Calculated properties

We ran DFT (PBEsol) on the Mn_{Mg} defect (10-fold site) in Mg4AuSn [#166] (1 of 16 replaced) and found that its ΔE_sub is 1.52 eV. We ran DFT (PBEsol) on S substituting for N in Ti4WC4N [R-3m] (1 in 4) and found that its D(E) averaged from about 0.4 eV below to about 0.4 eV above EF is 0.346 states/eV per atom. When a sheet of AgBrCl [P21/m] (1 layer) is calculated with HSE12s+SOC, the calculated Eg is 0.00 eV. When a sheet of Bi2SSeI2 [Pm] (3 layers) is calculated with r2SCAN+D3(BJ) (remark: doubtful), the ionization potential (IP) is 6.04 eV. We ran DFT-LDA on the (010) face of ZrTiTe3 [#11] (3.8 Å thick layer) and found that its D(E) averaged from about 0.2 eV below to about 0.2 eV above EF is 0.966 states/eV per atom. When the neutral Y_{Cu} defect in YCuF6 [#148] (vs. pure elements, 32 atoms/cell) is calculated with r2SCAN meta-GGA, the formation energy is -10.03 eV. We ran optB88-vdW on HfZrNi2GaSb [#43] and found that its calculated Eg is 0.56 eV. When CoRuNi4Cu6 [#8] is calculated with DFT (PBEsol), the ρ is 9.685 g cm⁻³, the mean NN distance is 2.465 Å, the a is 8.662 Å, the b is 4.984 Å, the c is 7.529 Å and the conventional unit cell angle β is 125.0 degrees. When Sc2HfN3 [#164] is calculated with HSE06 hybrid DFT, the D(E) averaged from about 0.4 eV below to about 0.4 eV above EF is 0.145 states/eV per atom. We ran DFT (PBEsol) on Ac2Cu2O2SeS [Imma] and found that its mean atomic volume is 18.1 Å^3/atom. We ran HSE06 hybrid DFT on Hf2Ir6B [#225] and found that its calculated Eg is 0.00 eV. When the Ga_{Si} defect in MgCu2SiS2Se2 [#42] (1 of 4 replaced) is calculated with PET-OMAD-S (machine-learned potential), the ΔE_sub is -0.03 eV. When the (10-10) face of La4AuAg2Ga [#166] (7.6 Å thick layer) is calculated with HSE06 hybrid DFT, the D(E) averaged from about 0.2 eV below to about 0.2 eV above EF is 0.760 states/eV per atom. We ran HSE06 hybrid DFT on the (100) face of LaIrGeN [#129] (8.1 Å thick layer) and found that its D(E) averaged from about 0.2 eV below to about 0.2 eV above EF is 0.167 states/eV per atom. We ran DFT (PBEsol) on the neutral V_{P} defect (9-fold site) in MnPdP [#157] (supercell size: 27 atoms) and found that its D(E) averaged from about 0.4 eV below to about 0.4 eV above EF is 0.688 states/eV per atom, its spin polarization near the Fermi level is -26.04 %, its net spin magnetic moment per cell is 21.65 Bohr magnetons and its largest local magnetic moment (spin contribution) is 2.459 Bohr magnetons. We ran r2SCAN meta-GGA on Mo2PtC [#164] and found that its mean atomic volume is 12.9 Å^3/atom. We ran HSE06 hybrid DFT on the (100) face of Ti8Si [#139] (12.9 Å thick layer) and found that its D(E) averaged from about 0.2 eV below to about 0.2 eV above EF is 0.688 states/eV per atom. When Ra2ZnBi2 [#15] is calculated with r2SCAN meta-GGA, the a is 10.49 Å, the b is 14.84 Å and the c is 7.287 Å. We ran LAK on the (101) face of GeSi4 [#141] (H-terminated 11.5 Å slab) (remark: doubtful: it includes the strain energy of another functional's geometry) and found that its γ (relative to bulk and molecular H2) is 0.072 J m⁻². When V2Pd [#129] is calculated with PET-OMat-S (machine-learned potential), the B0 is 173 GPa. When the (110) face of NbWMo3 [#107] (8.9 Å thick layer) is calculated with r2SCAN meta-GGA, the specific surface energy is 3.00 J m⁻². When Sc substituting for Ta (site 1 of 2) in TiTa2NbC4 [P4mm] (1 in 8) is calculated with optPBE-vdW (remark: doubtful), the ΔE_sub is -0.68 eV. We ran TASK on the (100) surface of RbNaS [P4/nmm] (4.7 Å film) and found that its ionization potential (IP) is 2.23 eV. We ran r2SCAN meta-GGA on a neutral Fe vacancy in Zr4FeCo [I422] (24-atom cell, from the pure elements) and found that its formation energy is 1.16 eV. When Al6PAs5 [P-4m2] is calculated with RS-DDH, the calculated largest eigenvalue gap in the neighborhood of the Fermi level is 2.058 eV and the calculated ε(lowest unoccupied) − ε(highest occupied) is 2.058 eV. We ran DFT-LDA on ZrTiI5Br [#8] (remark: doubtful: the k-mesh, or the interpolation on it, may be too coarse) and found that its largest local magnetic moment (spin contribution) is 0.554 Bohr magnetons. We ran N12 on Mg3WPt12 [#123] and found that its D(E) averaged from about 0.4 eV below to about 0.4 eV above EF is 0.711 states/eV per atom. We ran HISS on the (11-20) face of PbMn2Cl6 [#162] (6.4 Å thick layer) and found that its ionization potential (IP) is 7.98 eV. When the (110) surface of Sr2OTe [Cmcm] (4.1 Å film) is calculated with DFT (PBEsol), the ionization potential (IP) is 3.85 eV. When Be6CdHgS8 [#216] is calculated with r2SCAN meta-GGA, the mean atomic volume is 17.0 Å^3/atom. We ran HISS on IrPt3 [#221] and found that its D(E) averaged from about 0.4 eV below to about 0.4 eV above EF is 0.910 states/eV per atom. We ran r2SCAN+rVV10 on Co4AgAl5 [#123] and found that its mean atomic volume is 12.2 Å^3/atom.